formula, symmetry, system, theory, remark, result
Bi3InMo2O12, C2/c, "Bi vacancy, site 4e at 0 0.16 0.25", hybrid DFT (HSE06), -, E(2+/+) - E_VBM 0.18 eV; E_CBM - E(2+/+) 3.78 eV; E(+/0) - E_VBM 1.33 eV; E_CBM - E(+/0) 2.63 eV
beta-V2N, P-31m, dilute Si solute, DFT (r2SCAN), it replaces V, heat of solution ΔH_sol at the solubility limit 2.97 eV; change in volume on solute incorporation -0.4 Å³ per solute atom